r²SCAN+rVV10 gives Ba2NF(10-14) (R-3m) on BaSnO3(110) (Pm-3m), coincidence cell 2 a work of separation of 1.08 J/m², a shortest distance across of 1.41 Å and an interface dipole of -2.39 eV.

r²SCAN+rVV10 with HSE06 band edges gives Pnma MoO3(100) on Fm-3m SrF2(111) a valence offset (film less substrate) of -0.0941 eV and a conduction offset (film less substrate) of -5.96 eV.

r²SCAN+rVV10 predicts that Fm-3m Cu(111) on Im-3m Cs(111) has a work of separation of 1.06 J/m², a shortest distance across of 3.20 Å and a contact potential of 2.95 eV.

r²SCAN+rVV10 with HSE06 band edges gives P42/mnm MoO2(100) on P63mc GaN(10-10) (remark: this method failed a lab check: a barrier's change between two metals on one substrate) an electron barrier of 1.92 eV and a hole barrier of 1.27 eV.

r²SCAN+rVV10 gives ZnS(100) (F-43m) on Bi2GeO5(100) (Cmc21) a work of separation of 1.48 J/m², a shortest distance across of 1.98 Å and an interface dipole of 1.76 eV.

r²SCAN+rVV10 gives LaPd3(100) (Pm-3m) on AuSn(10-11) (P63/mmc) a work of separation of 2.90 J/m², a shortest distance across of 2.61 Å and a contact potential of 0.185 eV.

r²SCAN+rVV10 gives Ti3AlC(100) (Pm-3m) on Cu(100) (Fm-3m) a work of separation of 3.40 J/m², a shortest distance across of 2.07 Å and a contact potential of -0.121 eV.

r²SCAN+rVV10 with HSE06 band edges predicts that ZnS(110) (F-43m) on LaAlO3(110) (Pm-3m) has a valence offset (film less substrate) of 2.07 eV and a conduction offset (film less substrate) of 0.605 eV.

r²SCAN+rVV10 predicts that a bilayer with WTeS on top of MoSe2 has a binding energy of 17.6 meV/Å², a spacing of 3.43 Å and an interface dipole of 0.0440 eV.

r²SCAN+rVV10 with HSE06 band edges gives BaAl2O4(10-10) (P6322) on SiO2(101) (I-42d) a valence offset (film less substrate) of 1.92 eV and a conduction offset (film less substrate) of -0.272 eV.

r²SCAN+rVV10 with HSE06 band edges predicts that PbZrO3(001) (Pbam) on ZnGa2Te4(001) (I-4), coincidence cell 2 has a valence offset (film less substrate) of -1.25 eV and a conduction offset (film less substrate) of 0.746 eV.

r2SCAN gives a PtSi/InAs(100) Schottky contact an interface energy of 0.669 J/m².

r²SCAN+rVV10 gives HfC(100) (Fm-3m) on SnS(100) (Pnma) a shortest distance across of 2.41 Å and an interface dipole of 0.0355 eV.

r²SCAN+rVV10 predicts that PrAlO3(11-20) (R-3c) on CuInS2(110) (I-42d), coincidence cell 2 has a work of separation of 1.39 J/m², a shortest distance across of 2.19 Å and an interface dipole of -0.750 eV.

r²SCAN with HSE06 band edges predicts that Fe3Si on GaP(110) (remark: this method failed a lab check: a barrier's change between two contacts on one III–V crystal; this method failed a lab check: a barrier's change between two nitrides or other such compounds on Si or Ge) has an electron barrier of 0.981 eV and a hole barrier of 1.25 eV.

r²SCAN+rVV10 gives Pm-3m CoAl(110) on P4/nmm SmSF(001) a shortest distance across of 2.20 Å and an interface dipole of -0.0975 eV.

r²SCAN+rVV10 gives SiTe [Cmc21, orthorhombic] a formation energy of -0.02 eV/atom.

r²SCAN+rVV10 predicts that ZrSi2(021) (Cmcm) on SrSn2As2(0001) (R-3m) has a work of separation of 0.893 J/m², a shortest distance across of 2.67 Å and a contact potential of 1.13 eV.

r²SCAN+rVV10 predicts that CoSn(0001) (P6/mmm) on InGaSb2(100) (P-4m2) [zincblende (110)] has a shortest distance across of 2.32 Å and an interface dipole of 0.197 eV.

r²SCAN+rVV10 with HSE06 band edges predicts that ScAlN2(100) (Pmc21) [wurtzite (11-20)] on Mg2SiO4(100) (Pnma) has a valence offset (film less substrate) of 3.33 eV and a conduction offset (film less substrate) of 0.755 eV.

r²SCAN+rVV10 predicts that Ti5Se4(100) (I4/m) on GaAs(110) (F-43m) has a shortest distance across of 2.54 Å and an interface dipole of -1.17 eV.

r²SCAN+rVV10 gives PdSi(011) (Pnma) on MoO2(10-1) (P21/c) a work of separation of 1.54 J/m², a shortest distance across of 1.66 Å and a contact potential of -0.0194 eV.

r²SCAN+rVV10 predicts that NiGe(001) (Pnma) on HoS(100) (Fm-3m) has a work of separation of 1.70 J/m², a shortest distance across of 2.81 Å and a contact potential of 2.20 eV.

r²SCAN+rVV10 predicts that Ca(100) (Fm-3m) on WO3(001) (P4/nmm) (remark: this method failed a lab check: work of separation) has a work of separation of 4.06 J/m².